Calculated properties

amorphous HfO2 surface with an OH density of 6.7 nm⁻², reaction [C4H10O3Si]H* + HfCl4 → [C4H10O3Si]HfCl3* + HCl at a full inhibitor layer of butyltrihydroxysilane (bound by Si(nBu)(OH)3 + OH* → SiC4H11O3* + H2O; 4.2 per nm²), 1.19 nm² cell, gas at 10 Pa
functional: transition-state theory on HSE06-D3(BJ)//r²SCAN+rVV10
remark: not checked against measurements; from a constrained structure, not a true saddle; one patch of a glass that a learned potential made; the products lie above the transition state; the reference layer relaxed to a lower form; the separated products may be too high; with estimated vibrations
log10 of the net turnover frequency in s⁻¹ at 150 °C, neglecting competing reactions: -1.5
log10 of the net turnover frequency in s⁻¹ at 250 °C, neglecting competing reactions: -1.4
log10 of the net turnover frequency in s⁻¹ at 350 °C, neglecting competing reactions: -1.4